First-principles data

GGA-PBE predicts that CdCo$_{3}$O$_{4}$ (space group P$\bar{4}$m2) (remark: not the ground state) has a largest atomic spin magnetic moment of 2.491 Bohr magnetons.
r²SCAN gives K2Ag2SeTe (space group P4mm) (+2.4% uniaxial strain along [001]) a calculated E$_{gap}$ of 1.0 eV.
r²SCAN gives Hf$_{2}$NbN$_{3}$ (space group Cmmm) (remark: doubtful) a density of electronic states g(E) within roughly 0.4 eV on either side of the Fermi level of 0.354 states/eV per atom.
PET-OMAD-S+D3(BJ) (machine-learned potential) predicts that InGa$_{2}$AlAs$_{4}$ (space group P$\bar{4}$m2) (-1.2% strain applied along the [100] axis) has a strain energy of 0.908 meV atom⁻¹ and a σ (uniaxial, tension positive) of -1.069 GPa.
GGA-PBE predicts that Sn$_{2}$TiTaO$_{6}$ (space group P4/mmm) has a density of electronic states g(E) within roughly 0.2 eV on either side of the Fermi level of 0.344 states/eV per atom.
GGA-PBE predicts that La$_{2}$ScAl$_{3}$O$_{9}$ (space group Cmmm) (external pressure of 2 GPa) has a lattice parameter a of 5.318 Å, a b lattice parameter of 15.88 Å, a lattice constant c of 3.757 Å, a mass per unit volume of 5.732 g/cc, a mean distance to the closest neighbouring atom of 2.013 Å and a shortest Sc–neighbor distance in the first coordination shell of 2.522 Å.
LAK gives ZnTe (zinc telluride) (space group P6$_{3}$mc) a calculated smallest valence-to-conduction band gap at the same k-point of 1.884 eV. In the lab, ZnTe (F-43m) shows a band gap of 2.26 eV (298 K).
r²SCAN predicts that MgZnO$_{2}$ (space group C2/m) (+3% strain applied along the [010] axis) has a static ε$_{r}$ of 18.